Computed values

formula & case & method & remark & ΔE‡ relative to the separated reactants [eV] & activation energy from the adsorbed state [eV] \\
\hline
methylated amorphous SiO$_{2}$ as a model for SiOCH, with 2.8 Si–CH$_{3}$ nm⁻² and 1.4 OH nm⁻² & reaction [C2H3O2]* + Ru(tmm)(CO)3 → [C2H3O2]Ru(tmm)(CO)2* + CO (Ru(tmm)(CO)3 = tricarbonyl(trimethylenemethane)ruthenium) at a full inhibitor layer of acetic acid (bound by AcOH + OH* → C2H3O2* + H2O; 0.7 per nm²), A = 1.45 nm² per cell & rev-vdW-DF2//r2SCAN+rVV10 & not checked against measurements; an unconfirmed saddle; one patch of a glass that a learned potential made; the slab may have a lower form & 1.58 & 2.04 \\